DFT results

With r2SCAN with a full core hole, we obtain for an O atom (neighbours Ga at 1.93 Å (which has 4 O), Ga at 2.02 Å (4 O), Zn at 2.07 Å (5 O), In at 2.30 Å (5 O); 2.9 Å from the defect) at an O vacancy (charge +2; the missing O was bonded to 2 Ga and 1 Zn; nearest metals Zn at 2.2 Å, Ga at 2.3 Å, Ga at 2.6 Å, Zn at 3.3 Å and Zn at 3.5 Å) in amorphous phase of In-Ga-Zn-O with 1:2:1 cation stoichiometry (remark: such values missed their lab check; a learned potential made the glass) a shift of the onset of the O K-edge absorption (relative to the same atom without the defect) of -0.12 eV and a shift of the centroid of the O K-edge absorption (relative to the same atom without the defect) of 0.03 eV. Calculations on the surface reaction CH2C(CH)O(ads) + O(ads) → CHC(CH)O(ads) + OH(ads) on Ru(10-15) with r2SCAN+rVV10//rev-vdW-DF2 (remark: not checked against measurements) yield a reaction energy (each species adsorbed separately) of 0.43 eV. Calculations on the gas-phase dissociative ionization e⁻ + Ti(NH2)(NMe2)2 → Ti(NH2)(NMe2)⁺ + NMe2 + 2 e⁻ with ωB97M-V//ωB97X-D3(BJ) (remark: not checked against measurements) yield a thermochemical threshold energy at 0 K of 9.52 eV. Calculations on a vanadium substitutional in diamond cubic Si with DD-RSH-CAM (remark: not converged with the cell's size; less sure for a partly filled d or f shell; this method missed its lab check) yield a transition level above valence band (0/-1) of 0.51 eV and a transition level below conduction band (0/-1) of 0.57 eV.